HSE06 predicts that As3GaIn5P3 (P3m1) has a calculated electronic band gap of 0.7 eV.